Simulation summary

Formula; Method; Al-H distance in the transition state (breaking bond) [Å]; Magnitude of the transition state's imaginary frequency (rigid slab) [cm-1]; Net Bader charge on the adsorbate in the transition state [e]; Zero-point correction to the forward barrier [eV]
the reaction AlH3* → AlH2* + H* on Al-terminated D023-ZrAl3(110); rev-vdW-DF2; 3.05; 273; -1.28; -0.07